DFT results

Q: What does PET-OMat-S (machine-learned potential) give for NbVC (P3m1)?
A: The average volume per atom is 12.6 Å³/atom.

Q: What does PBE+D3(BJ) give for orthorhombic WReSe$_{3}$Te (Imm2)?
A: The calculated density is 9.630 g/cm3, the average nearest-neighbour interatomic distance is 2.556 Å, the lattice parameter a is 3.385 Å, the b lattice parameter is 25.61 Å, the c is 5.843 Å and the average distance from the Re site to its 6 nearest neighbors is 2.517 Å.

Task: estimate the r²SCAN result for trigonal SnSi$_{5}$ (P3m1) (remark: doubtful: the gap is so narrow that the bands may be inverted).
Answer: electron effective mass m* 0.29 m_0

Task: estimate the GGA-PBE result for a 2D slab of GeSe (germanium selenide).
Answer: CBM depth below vacuum 3.65 eV

Task: estimate the GGA-PBE result for Mo3ReS4Se4 (P3m1).
Answer: near-Fermi-level density of states (DOS, window half-width ≈ 0.4 eV) 0.266 states/eV per atom

Q: What does GGA-PBE give for a 2D slab of ordered PtS$_{0.5}$Te$_{0.5}$?
A: The calculated bandgap energy is 0.00 eV.

Task: estimate the HSE03 result for AlB5N6 (P-62m).
Answer: calculated bandgap energy 4.86 eV

Q: What does Stillinger-Weber (force field) give for Cd7S6Se (R3m) (-0.5% biaxial strain in the (0001) plane)?
A: The average volume per atom is 25.0 Å³/atom.

Task: estimate the GGA-PBEsol result for trigonal In$_{3}$NPAs (P3m1).
Answer: near-Fermi-level density of states (DOS, window half-width ≈ 0.2 eV) 0.119 states/eV per atom

Q: What does GGA-PBE give for tetragonal MnCo$_{2}$Pd (P4mm) (+1% [110] uniaxial strain)?
A: The net spin moment is 1.85 μ_B/atom.

Task: estimate the DFT-LDA result for rock-salt hafnium monoboride (Fm$\bar{3}$m).
Answer: calculated density 11.66 g/cm3, average nearest-neighbour interatomic distance 2.380 Å, lattice parameter a 4.759 Å and average distance from the B site to its 6 nearest neighbors 2.380 Å
As measured, it has a density of 12.8 g/cm³ (cubic) and a = 4.62 Å (NaCl type (B1), phase has wide homogeneity range, X-ray diffraction).

Task: estimate the GGA-PBE result for antiperovskite Co3SnC (Pm-3m).
Answer: near-Fermi-level density of states (DOS, window half-width ≈ 0.2 eV) 0.768 states/eV per atom, spin polarization near the Fermi level -23.11 % and largest single-site spin moment (m$_{max}$) 0.610 μ_B